Ti3AlC [Cmcm], neutral missing Al atom, periodic cell with 30 atoms by PBEsol -> density of states within about 0.4 eV of the Fermi level 0.766 states/eV per atom
Y2Ni4ZnGe3 [C222] by vdW-DF3-opt1 -> density of states within about 0.4 eV of the Fermi level 0.672 states/eV per atom
TaFeB4 [P6/mmm], neutral missing B atom, periodic cell with 24 atoms by PBEsol -> density of states within about 0.4 eV of the Fermi level 0.451 states/eV per atom
SrPdSn3 [I4mm], Ca substitutional on Sr, 1-in-5 replacement by r2SCAN -> density of states within about 0.4 eV of the Fermi level 0.301 states/eV per atom
Hf2Ge [I4/mcm] by HSE12s -> density of states within about 0.4 eV of the Fermi level 0.309 states/eV per atom
Ta3WCu4Al4 [Cm], Zr substitutional on Ta (next to 5 Al, 7 Cu, 3 Ta and 1 W), 16.7% Zr doping by optB88-vdW (remark: doubtful: the average over energy may be far from the value at the Fermi level itself, and can even change the other way) -> density of states within about 0.4 eV of the Fermi level 0.530 states/eV per atom
CaPtGe [P21/c], Al substituting for Ge, 25% Al by WC -> density of states within about 0.4 eV of the Fermi level 0.338 states/eV per atom
BaAu8Cu4 [C2/m], In substituting for Au (14-fold site), 1 in 16 by N12 -> density of states within about 0.4 eV of the Fermi level 0.286 states/eV per atom